Calculated properties

Crystal  Space group  System  Functional  Nearest-neighbour distance d$_{NN}$ of Er (neighbour: Se), charge +1 [Å]  Er off-site displacement, q = +1 [Å]
cubic MgZn$_{7}$Se$_{8}$  F-43m  erbium-for-magnesium substitution (ErMg), ordered phase of the alloy  DD-RSH-CAM  2.66  0.03